crystal, system, method, molar reaction entropy ΔrS at T = 298 K and p = 1 bar [J/(mol K)], ZPE correction to ΔH_rxn [kJ/mol]
the gas-phase abstraction MoO2Br2 + H → MoO2Br + HBr, -, ωB97X-D3(BJ), 58.0, 11.1
gas-phase reaction C6H5NH2 + SiH(NH2)3 → H2 + Si(NH2)3(NHC6H5), second reactant: a molecular model of a hydride on nitride; surface modeled: silicon nitride, ωB97X-D3(BJ), -59.6, -18.5
the gas-phase ligand exchange Zn(C2H5)2 + BH3 → ZnH(C2H5) + BH2CH2CH3, -, ωB97X-D3(BJ), 21.7, 0.7
abstraction TaI5(g) + H(g) → TaI4(g) + HI(g), -, ωB97X-D3(BJ), 59.6, 12.2
the gas-phase ligand exchange TaCl5 + Zn(C2H5)2 → Ta(C2H5)Cl4 + Zn(C2H5)Cl, -, ωB97X-D3(BJ), 4.4, 2.5
gas-phase proton-transfer reaction HfCl4 + HI → HfCl3I + HCl, -, ωB97X-D3(BJ), 7.2, 2.2
the gas-phase oxidative addition PtCl2(CO) + CH3CH2I → Pt(C2H5)Cl2I(CO), -, ωB97X-D3(BJ), -174.5, 4.4
gas-phase insertion reaction of SiCl2 with SiCl4 giving Si2Cl6, -, ωB97X-D3(BJ), -168.0, 5.7